First-principles data

- SnW₃Se₅Te₃ (#156): rVV10 average DOS within approximately ±0.4 eV of the Fermi level 0.489 states/eV per atom